Within DFT-r2SCAN, Na3Li4Cu2Br11 (P-1) is found to have an average volume per atom of 25.9 Å³/atom.